Compound & Case & Functional & Remark & Shift of the vacuum level by the adsorbate (relative to the adsorbate-free surface) [eV] \\
\hline
bare monoclinic-phase HfO₂ (001) substrate & intact adsorbed AsH3, at a coverage of 0.95/nm² & r2SCAN on r2SCAN+rVV10 geometries & the surface is metastable, as it has a lower form & -0.62 \\